rocksalt MgO with 3 Mg replaced by Be in a supercell of 16 formula units (SG P1, 1 SQS cell, unstressed, pc axes a ≤ b ≤ c) was studied in DFT-PBEsol (remark: not checked against measurements; includes local shifts around the defects), where its mean polar off-centring of magnesium along the a axis equals 0.020 Å, its average polar displacement of Mg along b equals 0.016 Å, its average polar displacement of Mg along c equals 0.044 Å and its P<sub>ion</sub> (formal charges) equals 22.5 μC cm⁻².